Calculated properties

Pd2Ni2Ti2ZrAs4 (space group #6) | r2SCAN | minimum nickel–arsenic bond distance d_min 2.31 Å | minimum palladium–arsenic bond distance d_min 2.44 Å | minimum titanium–arsenic bond distance d_min 2.49 Å | minimum zirconium–arsenic bond distance d_min 2.70 Å
AuPd5Ca8 (space group #82) | r2SCAN | minimum calcium–palladium bond distance d_min 2.90 Å | minimum calcium–gold bond distance d_min 2.97 Å
GaTi3N (space group #127) | r2SCAN | minimum titanium–nitrogen bond distance d_min 2.03 Å | minimum titanium–gallium bond distance d_min 2.69 Å
AuPd2Cr (space group #123) | r2SCAN | minimum chromium–palladium bond distance d_min 2.78 Å | minimum palladium–gold bond distance d_min 2.78 Å
GaNb6Ta (space group #200) | r2SCAN | shortest Nb–Nb bond length 2.58 Å | minimum tantalum–niobium bond distance d_min 2.91 Å | minimum niobium–gallium bond distance d_min 2.93 Å
Ni2HoP2 (space group #139) | r2SCAN | minimum nickel–phosphorus bond distance d_min 2.25 Å | minimum holmium–phosphorus bond distance d_min 2.95 Å
InRuCoHf (space group #216) | r2SCAN | minimum cobalt–indium bond distance d_min 2.74 Å | minimum hafnium–cobalt bond distance d_min 2.74 Å | minimum hafnium–ruthenium bond distance d_min 2.74 Å
Y2NiAuC (space group P4/mmm) | r2SCAN | minimum nickel–carbon bond distance d_min 1.83 Å | minimum yttrium–carbon bond distance d_min 2.50 Å | minimum yttrium–gold bond distance d_min 3.09 Å